Computed values

Task: estimate the G0W0@ωB97X-D3(BJ)//ωB97X-D3(BJ) result for gaseous Zr(OMe)4(OMe2) (name: (dimethyl ether)tetramethoxozirconium) (remark: not checked against measurements).
Answer: negative of the energy of occupied level 7 relative to vacuum, counted from the highest, degenerate levels grouped 13.8 eV, negative of the energy of occupied level 8 relative to vacuum, counted from the highest, degenerate levels grouped 14.3 eV, negative of the energy of occupied level 9 relative to vacuum, counted from the highest, degenerate levels grouped 14.5 eV, negative of the energy of occupied level 10 relative to vacuum, counted from the highest, degenerate levels grouped 14.6 eV, negative of the energy of occupied level 11 relative to vacuum, counted from the highest, degenerate levels grouped 14.8 eV and negative of the energy of occupied level 12 relative to vacuum, counted from the highest, degenerate levels grouped 14.9 eV